HfZrO4 in Pc, N on O's site next to Ta on Hf's site, polar orthorhombic phase, Hf and Zr in alternate (001) planes, charge +1, spin 1/2, on the O site with 2 Hf and 1 Zr at a mean 2.11 Å, about C1 symmetry, nucleus: O with 1 Ta at 2.07 Å, 1 Hf at 2.08 Å and 1 Zr at 2.20 Å, 2.64 Å from the atom with the most spin
functional: HSE06 hybrid DFT
remark: this charge is never the stable one
¹⁷O A-tensor eigenvalue of smallest magnitude: -1.52 MHz
principal component of A(¹⁷O) with the second-largest magnitude: -1.77 MHz
¹⁷O A-tensor eigenvalue of largest magnitude: -20.8 MHz
core-polarisation term of the isotropic ¹⁷O HFCC: 5.12 MHz

ferroelectric orthorhombic hafnia, Mg substitutional on Hf, charge -1, spin 1/2, about C1 symmetry, nucleus: O with 3 Hf at 2.05 to 2.14 Å, 2.83 Å from the atom with the most spin
functional: HSE06 hybrid DFT
remark: this charge is never the stable one; the electron may be partly the host's own
¹⁷O A-tensor eigenvalue of smallest magnitude: -0.27 MHz
principal component of A(¹⁷O) with the second-largest magnitude: -0.38 MHz
¹⁷O A-tensor eigenvalue of largest magnitude: -9.73 MHz
core-polarisation term of the isotropic ¹⁷O HFCC: 2.35 MHz

sapphire (aluminum oxide), pair made of a Ga substitutional on Al and a Hf substitutional on Al, charge 0, spin 1/2, about C3 symmetry, nucleus: O with 2 Al at 1.80 Å and 1 Hf at 2.04 Å, 2.42 Å from the atom with the most spin, mean of 3 alike
functional: HSE06 hybrid DFT
remark: this charge is never the stable one
¹⁷O A-tensor eigenvalue of smallest magnitude: -40.9 MHz
principal component of A(¹⁷O) with the second-largest magnitude: -41.3 MHz
¹⁷O A-tensor eigenvalue of largest magnitude: -85.9 MHz
core-polarisation term of the isotropic ¹⁷O HFCC: 11.4 MHz

rutile germania in P4$_2$/mnm, no. 136, vanadium substitutional on Ge, charge -1, spin 1, about D2h symmetry, nucleus: O with 3 Ge at 1.87 to 1.92 Å, 3.94 Å from the atom with the most spin, mean of 8 alike
functional: HSE06 hybrid DFT
¹⁷O A-tensor eigenvalue of smallest magnitude: -0.28 MHz
principal component of A(¹⁷O) with the second-largest magnitude: -0.33 MHz
¹⁷O A-tensor eigenvalue of largest magnitude: -0.85 MHz
core-polarisation term of the isotropic ¹⁷O HFCC: 0.03 MHz

α-quartz silicon dioxide in P3$_2$21, no. 154, Tc substitutional on Si, charge 0, spin 1/2, about C2 symmetry, nucleus: O with 1 Si at 1.62 Å and 1 Tc at 1.85 Å, 1.85 Å from the atom with the most spin, mean of 2 alike
functional: HSE06 hybrid DFT
remark: the ground state is unsure
¹⁷O A-tensor eigenvalue of smallest magnitude: 7.21 MHz
principal component of A(¹⁷O) with the second-largest magnitude: 9.95 MHz
¹⁷O A-tensor eigenvalue of largest magnitude: -21.1 MHz
core-polarisation term of the isotropic ¹⁷O HFCC: 6.42 MHz

hexagonal lanthana in P-3m1, no. 164, pair made of a Hf substitutional on La and an O self-interstitial, charge +2, spin 1/2, about C1 symmetry, nucleus: O with 1 Hf at 2.05 Å and 3 La at 2.43 to 3.03 Å, 2.43 Å from the atom with the most spin
functional: HSE06 hybrid DFT
¹⁷O A-tensor eigenvalue of smallest magnitude: -1.64 MHz
principal component of A(¹⁷O) with the second-largest magnitude: -2.85 MHz
¹⁷O A-tensor eigenvalue of largest magnitude: -126 MHz
core-polarisation term of the isotropic ¹⁷O HFCC: 35.9 MHz

monoclinic ZrO2 in P21/c, C on O's site next to Si on Zr's site, charge -1, spin 1/2, on the O site with 4 Zr at a mean 2.21 Å, about C1 symmetry, nucleus: O with 3 Zr at 2.07 to 2.13 Å, 2.58 Å from the atom with the most spin
functional: HSE06 hybrid DFT
remark: this charge is never the stable one
¹⁷O A-tensor eigenvalue of smallest magnitude: -15.6 MHz
principal component of A(¹⁷O) with the second-largest magnitude: -15.9 MHz
¹⁷O A-tensor eigenvalue of largest magnitude: -50.1 MHz
core-polarisation term of the isotropic ¹⁷O HFCC: 9.24 MHz

c-indium(III) oxide, pair made of a C substitutional on O and H at an interstitial site, charge 0, spin 1/2, about C1 symmetry, nucleus: O with 4 In at 2.15 to 2.24 Å, 2.94 Å from the atom with the most spin
functional: HSE06 hybrid DFT
remark: this charge is never the stable one
¹⁷O A-tensor eigenvalue of smallest magnitude: -23.8 MHz
principal component of A(¹⁷O) with the second-largest magnitude: -24.1 MHz
¹⁷O A-tensor eigenvalue of largest magnitude: -67.8 MHz
core-polarisation term of the isotropic ¹⁷O HFCC: 12.2 MHz

MgO (magnesia), pair made of a Ga substitutional on Mg and a Mg vacancy, charge +2, spin 3/2, about C2v symmetry, nucleus: O with 6 Mg at 2.08 to 2.14 Å, 2.95 Å from the atom with the most spin, mean of 4 alike
functional: HSE06 hybrid DFT
¹⁷O A-tensor eigenvalue of smallest magnitude: 0.96 MHz
principal component of A(¹⁷O) with the second-largest magnitude: 1.00 MHz
¹⁷O A-tensor eigenvalue of largest magnitude: -3.21 MHz
core-polarisation term of the isotropic ¹⁷O HFCC: 1.10 MHz

HfSiO$_4$ (hafnium orthosilicate) in I4$_1$/amd, no. 141, pair made of antisite Si on the Hf sublattice and an Y substitutional on Hf, charge 0, spin 1/2, about Cs symmetry, nucleus: O with 1 Si at 1.61 Å and 2 Hf at 2.12 to 2.27 Å, 2.7 Å from the atom with the most spin, mean of 2 alike
functional: HSE06 hybrid DFT
remark: a lower, rearranged state exists
¹⁷O A-tensor eigenvalue of smallest magnitude: 3.65 MHz
principal component of A(¹⁷O) with the second-largest magnitude: 3.86 MHz
¹⁷O A-tensor eigenvalue of largest magnitude: -11.7 MHz
core-polarisation term of the isotropic ¹⁷O HFCC: 4.04 MHz

antiferrodistortive STO, Os substitutional on Ti, charge -1, spin 1/2, about C4h symmetry, nucleus: O with 2 Ti at 1.92 to 1.99 Å and 2 Sr at 2.66 to 2.71 Å, 4.4 Å from the atom with the most spin, mean of 8 alike
functional: HSE06 hybrid DFT
remark: some of the distortion may be the host's own
¹⁷O A-tensor eigenvalue of smallest magnitude: -0.10 MHz
principal component of A(¹⁷O) with the second-largest magnitude: -0.12 MHz
¹⁷O A-tensor eigenvalue of largest magnitude: -0.69 MHz
core-polarisation term of the isotropic ¹⁷O HFCC: 0.16 MHz

monoclinic gallium(III) oxide, Hg substitutional on Ga, charge +1, spin 1, on the Ga site with 6 O at a mean 2.00 Å, about Cs symmetry, nucleus: O with 2 Ga at 1.83 Å and 1 Hg at 2.09 Å, 2.09 Å from the atom with the most spin
functional: HSE06 hybrid DFT
¹⁷O A-tensor eigenvalue of smallest magnitude: -19.0 MHz
principal component of A(¹⁷O) with the second-largest magnitude: -19.5 MHz
¹⁷O A-tensor eigenvalue of largest magnitude: -62.3 MHz
core-polarisation term of the isotropic ¹⁷O HFCC: 11.6 MHz